{"formula": "reaction Al(CH₃)₂Cl* → Al(CH₃)Cl* + CH₃* on Al-terminated γ-TiAl(110)", "xc": "rev-vdW-DF2", "Al-C bond length in the transition state (breaking bond) [angstrom]": 2.58, "imaginary frequency of the transition state (magnitude, rigid slab) [cm-1]": 85, "net QTAIM charge on the adsorbate in the transition state [e]": -1.24, "ΔE_ZPE‡ for the forward reaction [eV]": -0.01}
{"formula": "the reaction AlH(CH2CHCH2)* → AlH* + CH2CHCH2* on Al/Ir-terminated IrAl(110)", "xc": "rev-vdW-DF2", "Al-C bond length in the transition state (breaking bond) [angstrom]": 2.92, "imaginary frequency of the transition state (magnitude, rigid slab) [cm-1]": 134, "net QTAIM charge on the adsorbate in the transition state [e]": 0.54, "ΔE_ZPE‡ for the forward reaction [eV]": -0.04}
{"formula": "Al(CH₃)₃Cl(ads) → Al(CH₃)₂Cl(ads) + CH₃(ads) on W(110)", "xc": "rev-vdW-DF2", "remark": "the barrier may be far too high, as the path may not begin at the reactant's lowest pose; the path may not begin at the reactant's pose", "Al-C bond length in the transition state (breaking bond) [angstrom]": 2.59, "imaginary frequency of the transition state (magnitude, rigid slab) [cm-1]": 100, "net QTAIM charge on the adsorbate in the transition state [e]": -0.55, "ΔE_ZPE‡ for the forward reaction [eV]": 0.00}
{"formula": "reaction Al(C2H5)2(EtCp)* → Al(C2H5)(EtCp)* + C2H5* on Al/Co-terminated CoAl(110)", "xc": "rev-vdW-DF2", "Al-C bond length in the transition state (breaking bond) [angstrom]": 2.51, "imaginary frequency of the transition state (magnitude, rigid slab) [cm-1]": 87, "net QTAIM charge on the adsorbate in the transition state [e]": -0.67, "ΔE_ZPE‡ for the forward reaction [eV]": -0.03}
{"formula": "reaction Al(CH3)(Cp)* → Al(Cp)* + CH3* on Al/Rh-terminated RhAl(110)", "xc": "rev-vdW-DF2", "Al-C bond length in the transition state (breaking bond) [angstrom]": 2.45, "imaginary frequency of the transition state (magnitude, rigid slab) [cm-1]": 149, "net QTAIM charge on the adsorbate in the transition state [e]": 0.31, "ΔE_ZPE‡ for the forward reaction [eV]": 0.00}
{"formula": "reaction Al(MeCp)Cl* → AlCl* + (MeCp)* on Al/Sc-terminated Al3Sc(111)", "xc": "rev-vdW-DF2", "remark": "the saddle is mainly another motion than the bond's breaking", "Al-C bond length in the transition state (breaking bond) [angstrom]": 2.24, "imaginary frequency of the transition state (magnitude, rigid slab) [cm-1]": 56, "ΔE_ZPE‡ for the forward reaction [eV]": 0.00}
{"formula": "fragmentation of adsorbed Al(CH₃)ClF into AlClF and CH₃ adspecies on Al-terminated Al₃Ti(110)", "xc": "rev-vdW-DF2", "Al-C bond length in the transition state (breaking bond) [angstrom]": 2.69, "imaginary frequency of the transition state (magnitude, rigid slab) [cm-1]": 51, "net QTAIM charge on the adsorbate in the transition state [e]": -1.35, "ΔE_ZPE‡ for the forward reaction [eV]": -0.01}
{"formula": "surface reaction Al(C₂H₅)I₂_ads → AlI₂_ads + C₂H₅_ads at the Al-terminated (001) surface of θ-CuAl₂", "xc": "rev-vdW-DF2", "Al-C bond length in the transition state (breaking bond) [angstrom]": 2.54, "imaginary frequency of the transition state (magnitude, rigid slab) [cm-1]": 60, "net QTAIM charge on the adsorbate in the transition state [e]": -0.69, "ΔE_ZPE‡ for the forward reaction [eV]": -0.02}